According to DFT-PBEsol, LuCoH6 (space group R-3m) has an elastic stiffness coefficient c13 of 48.47 GPa, an elastic stiffness coefficient c33 of 155.3 GPa, an elastic stiffness coefficient c44 of 47.73 GPa, a Voigt-Reuss-Hill Poisson ratio ν_VRH of 0.238, a longitudinal wave speed c_L in a polycrystal of 4.851 km s⁻¹ and a polycrystalline shear wave velocity of 2.843 km s⁻¹.
At the PET-MAD-S 1.6 (machine-learned potential) level, MgCd6S7 (space group R3m) (remark: without LO-TO splitting) shows a highest phonon wavenumber at q = 0 (without LO–TO splitting) of 378 1/cm.
According to PET-OMAD-S (machine-learned potential), Al2Ru4WTi (space group P4/mmm) has an elastic stiffness coefficient c44 of 121.9 GPa, a Voigt-Reuss-Hill Poisson ratio ν_VRH of 0.269, a longitudinal wave speed c_L in a polycrystal of 6.216 km s⁻¹, a polycrystalline shear wave velocity of 3.493 km s⁻¹ and an elastic-constant Debye temperature T_D of 482.8 K.
At the hybrid DFT (HSE06) level, CuNiRh (space group P4mm) (remark: doubtful) shows a volume of 13 A^3/atom.